formula, space group, case, functional, remark, result, expt.
gaseous MoH(N(CH3)2)3, -, -, r2SCAN-D4//ωB97X-D3(BJ), -, singlet–triplet gap (ES − ET) 16.4 kJ mol⁻¹, -
PF2 adsorbed on Si-terminated CoSi2(111), -, -, rev-vdW-DF2, -, "shortest interfacial P–Co bond, adsorbate P to surface Co 2.08 Å; shortest interfacial P–Si bond, adsorbate P to surface Si 2.22 Å; F–P bond length in the adsorbate 1.59 Å", -
gas-phase dissociation AlMe(OiPr) → Al(OiPr) + CH3, -, -, CCSD(T)//ωB97X-D3(BJ), not checked against measurements, BDE at 0 K 1.34 eV, -
"Sc-doped wurtzite GaN with Sc on 41.7% of cation sites, confined to alternate (0001) planes", -, "supercell of Ga₂₈Sc₂₀N₄₈, σij = 0 for all components", HSE06, not checked against measurements, vL along c at constant D 7.26 km/s, -
non-crystalline Si₃N₄ with 4.3 surface NH₂ and 4.3 surface NH per square nanometer, -, "tricarbonyl(trimethylenemethane)ruthenium adsorbed on a full inhibitor layer of 2,2,6,6-tetramethyl-3,5-heptanedione (enol) (bound by Hthd + NH2* → C11H19O2* + NH3; 1.7 per nm²), less one molecule per cell,, simulation cell cross-section 1.16 nm²", transition-state theory on ωB97M-V//r2SCAN+rVV10, not checked against measurements; one patch of a glass that a learned potential made; the reference layer relaxed to a lower form; the slab has a lower form; with estimated vibrations, Arrhenius activation energy of molecular desorption at 250 °C 0.78 eV; log10 of the rate coefficient for molecular desorption in s⁻¹ at 150 °C 8.3; log10 of the rate coefficient for molecular desorption in s⁻¹ at 250 °C 10.1; log10 of the rate coefficient for molecular desorption in s⁻¹ at 350 °C 11.3, -
wurtzite-structure AlN containing 25 at.% magnesium and 8.33 at.% molybdenum relative to total cations, -, "0 GPa, Al₃₂Mg₁₂Mo₄N₄₈ quasirandom supercell, single configuration", LDA, not checked against measurements, a lattice parameter 3.186 Å; cell length c 4.995 Å, -
the aqueous reaction H2O2 + Si(OH)(SiH3)2(SnH3) → H2O + Si(OH)(SiH3)(SnH3)(OSiH3), -, "undissociated molecules at 1 mol/L in pure water, no explicit solvent", r2SCAN-D4/SMD//B3LYP-D4, checked against only a few measurements, reaction free energy at 25 °C -501.0 kJ mol⁻¹, -
ZrC, Fm-3m, "(110) surface, 16.7 Å slab, relaxed in the 1×1 cell, cut between atomic planes 1.67 Å apart, with Zr and C outermost on both sides", r2SCAN, -, workfunction 3.33 eV, ZrC (Fm-3m): work function = 3.8 eV
isolated neutral Pd–Pb atom pair, -, lowest-energy spin-unrestricted solution found, scalar-relativistic MP2, unlike r2SCAN's, net number of unpaired spins at a separation of 1.5 Å 0.00; net number of unpaired spins at a separation of 1.6 Å 0.00, -
LuRh3B2, P6/mmm, -, HSE06, not checked against measurements, "areal ballistic conductance for transport normal to the (0001) plane 0.982 ×10¹⁵ S/m²; areal ballistic conductance for transport normal to the (101̄0) plane 0.317 ×10¹⁵ S/m²; areal ballistic conductance for transport normal to the (112̄0) plane 0.322 ×10¹⁵ S/m²; areal ballistic conductance for transport normal to the (101̄1) plane 0.839 ×10¹⁵ S/m²; ballistic conductance per area, mean over all planes 0.600 ×10¹⁵ S/m²", -
AlCl₃ adsorbed on the (100) facet of RuAl with Al as the terminating layer, -, -, RPBE//rev-vdW-DF2, the same calculation in rev-vdW-DF2 missed its lab check on binding energies, adsorption free energy in the harmonic approximation at 200 °C and 10 Pa -0.37 eV; adsorption free energy in the harmonic approximation at 300 °C and 10 Pa -0.11 eV; adsorption free energy in the harmonic approximation at 400 °C and 10 Pa 0.15 eV, -
LuNi4B, P6/mmm, "(11-20) top surface, current in that plane and perpendicular to [0001], single crystal with fully diffuse surfaces", r2SCAN + a Boltzmann size-effect model, not checked against measurements; its bulk resistivity comes from a calculation that missed its lab check, "line resistivity at 295 K (5 nm CD, aspect ratio 1) 71.6 μΩ cm; line resistivity at 295 K (10 nm CD, aspect ratio 1) 48.6 μΩ cm; line resistivity at 295 K (20 nm CD, aspect ratio 1) 36.9 μΩ cm", -
diamond cubic Si, Fd-3m, "Nb on Si's site, charge 0, spin 1/2, about D2d symmetry, nucleus: Nb with 4 Si at 2.51 to 2.52 Å, part of the defect and with the most spin", r2SCAN on HSE06 geometries, "transition-metal guests' couplings missed their lab check; the orbital term is left out, and may be large; in a test radical the isotropic part was over 25% off the all-electron value", anisotropic hyperfine constant b of ⁹³Nb (A∥ = a + 2b) -46.2 MHz, -
the Si adatom on Rh/Si-terminated MnP-type RhSi(101), -, top atoms shifted to the lowest form found in the cut's own cell, r2SCAN, this method missed its lab check on pure metals' adatoms, "energy barrier to migration parallel to [010] 0.36 eV; diffusion activation energy Q = E_f + Em along [010], stoichiometric crystal at 300 °C 1.36 eV; transition-state energy above the lowest-lying metastable state on the migration path along [010] 0.10 eV", -
hexagonal cadmium selenide, -, Cuᵢ center, HSE06 + a hydrogenic model with r2SCAN's band mass, "a lower state may be missing; spin-orbit coupling matters here, and is left out; less sure for a partly filled d or f shell; this method missed its lab check", charge-state transition level (+/0) referenced to the VBM 1.57 eV; charge-state transition level (+/0) under the CBM 0.02 eV, -
Si₂N₂O (amorphous), -, "reaction Si-N + H2O → Si-OH + H-N of one molecule with one Si-N bond, for one representative 1.75 Å Si–N bond, attacked Si coordinated by 4 N, leaving N by 3 Si, at 90° and 151° to the breaking bond", rev-vdW-DF2 on r2SCAN+rVV10 geometries, "barely checked against measurements; a learned potential made the glass; other bonds change too; probably about 0.2 eV too low, to judge by coupled cluster on molecules; includes the molecule's move from another atom, where it may react more easily", ΔE‡ relative to the molecule's lowest minimum beside the bond 2.49 eV, -
"Hf₀.₅Zr₀.₅O₂:La,Ce (P21/c monoclinic), La on 12.5% and Ce on 6.25% of cation sites, compensating vacancies on 3.12% of O sites", -, "0 GPa, Hf₁₃Zr₁₃La₄Ce₂O₆₂ quasirandom supercell, single configuration", r2SCAN+rVV10, -, effective coordination number (ECN) of Ce 6.5; mean bond length around Ce 2.273 Å; effective coordination number (ECN) of O 3.2; mean bond length around O 2.156 Å, -
the reaction W(N(CH3)2)2* + O* → W(CH3NCH2)(N(CH3)2)* + OH* on W(110), -, -, r2SCAN+rVV10//rev-vdW-DF2, the same calculation in rev-vdW-DF2 missed its lab check, reaction barrier referenced to the separately adsorbed reactants 1.89 eV, -
gaseous Ru(C6H6), -, name: (benzene)ruthenium, PBE0-D3(BJ)//ωB97X-D3(BJ), not checked against measurements, vertical ionization energy 6.31 eV; ionization energy (adiabatic) 6.27 eV; EA_vert 0.39 eV; EA (adiabatic) 0.45 eV; vertical detachment energy (VDE) of the anion 0.40 eV, -
OH/Cu₂O(111) adsorption system with a bare substrate, -, "intact molecule, surface coverage 0.81 nm^-2", r2SCAN+rVV10, "the gap nearly closes, so it's sensitive to the cell and method; distant slab atoms move, so it may depend on the cell's size; the surface is metastable, as it has a lower form", "deformation energy of the surface 0.35 eV; distortion energy of the adsorbate, E_dist,ads 0.00 eV; interaction energy between the distorted adsorbate and distorted surface -3.55 eV; adsorption energy contribution from nonlocal vdW correlation -0.10 eV; zero-point energy change upon adsorption (ΔZPE) 0.14 eV; top harmonic vibrational wavenumber of the adsorbate 3765 cm^-1", -
cubic NbC (niobium monocarbide), #225, "Al in solid solution, Δμi ≤ 0 and vacancy E_f ≥ 0 as the only bounds on the rich limits, no limits from other compounds", r2SCAN, this method missed its lab check; this route is in doubt, "equilibrium Ea for Nb-vacancy-assisted diffusion from the ground-state site, Nb-rich 7.70 eV; activation energy for C-vacancy-mediated diffusion at equilibrium under Nb-rich conditions, referenced to the most stable site 6.30 eV; activation energy for Nb-vacancy-mediated diffusion at equilibrium under C-rich conditions, referenced to the most stable site 7.64 eV; equilibrium Ea for C-vacancy-assisted diffusion from the ground-state site, C-rich 6.49 eV", -
SiO₂/Si(111) (model 2), -, O atom (bonded to 2 Si at 1.62 Å with an angle of 144°; 5.5 Å into the amorphous SiO2 from the interface) in a stack, r2SCAN ΔSCF on HSE06 geometries, atoms' shifts narrowly missed their lab check; one small model of the interface, O 1s binding energy shift relative to the average inside the amorphous SiO₂ 0.07 eV, -
"Br-substituted θ-CuAl₂(001) (Al-terminated, one Al → Br, site depth 2.3 Å)", -, Br does not stay on-site when relaxed, BEEF-vdW on rescaled rev-vdW-DF2 geometries, "the same calculation in rev-vdW-DF2 missed its lab check on pure metals; metastable, as a structure with a displaced host atom lies over 1 eV lower", "formation energy of substitutional Br on the Al site relative to HBr(g) − 1/2 H₂(g) and Al(s) 2.46 eV; E_seg (vs. equivalent site 4.7 Å deep, negative when this site is preferred) 0.34 eV", -
a shorted capacitor of polar (Pca21) Hf0.5Zr0.5O2 (001) between Ti-ended TiN(111) electrodes, -, "8 cation planes thick, ordered alloy, rock-salt TiN strained to fit the film, abrupt single-domain model, polarization counted from cubic fluorite, with 1/6 O added for each outermost cation at its top interface, polarized away from the top interface", r2SCAN+rVV10, not checked against measurements; the film became distorted at an interface, Pz(mid-film structure) − Pz(cubic fluorite) at zero field 50.4 μC/cm2; electric displacement field (D) at the film midplane 49.7 μC/cm2; out-of-plane strain at the film center relative to bulk with the same in-plane lattice parameters 0.2 %; average out-of-plane polar cation–anion displacement in the bulk 0.29 Å, -
vapor-phase elimination of atomic F from CHFClI to give CHClI, -, -, B2GP-PLYP-D3(BJ)//ωB97X-D3(BJ), not checked against measurements, BDE at 0 K 4.44 eV, -
"HF-adsorbed a-HfO₂ (7.5 HF/nm², initially bare surface)", -, 1.20 nm^2 surface supercell, r2SCAN+rVV10, "a rebuilt layer, which a real surface needn't reach; one patch of a glass that a learned potential made", "mean Bader charge before modification of surface Hf bonded to 1 F of the added atoms 2.66 e; Q_Bader (mean, after modification) of surface Hf bonded to 1 added F 2.75 e; mean d(Hf–O) of intact back bonds, pre-modification, surface Hf receiving 1 added F 2.115 Å; mean bond distance from surface Hf carrying 1 added F to its back-bonded O neighbors, intact bonds, after modification 2.131 Å", -
CsCl-type InY, -, r²SCAN geometry, r2SCAN, -, ρ₀λ figure of merit in the constant-mean-free-path approximation 22.4 ×10⁻¹⁶ Ω m², -
amorphous SiO2 with 4.1 OH per nm², -, "band of the C-C stretch of CH bonded to two C (mixed with the bend of CH bonded to two C; skeletal bend at Si bonded to C and three O; the 3rd highest in wavenumber of 4 such; one mode per cell) at the reacting site after the step O-H* + SiPh(OMe)3 → O-SiPh(OMe)2* + MeOH, 1.5 nm² cell", r2SCAN+rVV10, "one small patch, and a learned potential made the glass; the product may have lower forms", mean length of the bonds involved in the stretch 1.400 Å; bond-parallel Cartesian force constant k∥ between the two bonded atoms 30.6 eV/Å²; fraction of the band's vibrational character from the assigned motion 55 %, -
adsorbed NH₂ + adsorbed O → adsorbed NH + adsorbed OH on Al-terminated Al₃Ta(110), -, -, rev-vdW-DF2, this method missed its lab check, reaction barrier referenced to the separately adsorbed reactants 1.05 eV, -
a-HfO₂ on monolayer WS₂, -, S atom (bonded to 3 W at 2.39 to 2.41 Å and 1 Hf at 2.94 Å; 1.5 Å into the monolayer WS2 from the interface) in a stack, HSE06 ΔSCF on HSE06+D3(BJ) geometries, atoms' shifts narrowly missed their lab check; one small model of the interface, core-level S 2p binding-energy shift (relative to the mean line inside the monolayer WS2) 0.35 eV, -
oxygen vacancy in amorphous gallium–zinc oxide (Ga:Zn atomic ratio 1:1), -, "EF at the CBM, referenced to ½O₂", HSE06 (relaxed in HSE06), a learned potential made the glass; not checked against measurements, "standard deviation across samples of the minimum formation energy over all sites, charge +2 0.29 eV; standard deviation across samples of the minimum formation energy over all sites, charge 0 0.10 eV", -
Cl-loss channel forming SiCl₂(NCO)⁻ in DEA to gaseous SiCl₃(NCO), -, -, CCSD(T)//ωB97X-D3(BJ), not checked against measurements, 0 K thermochemical threshold energy 1.84 eV, -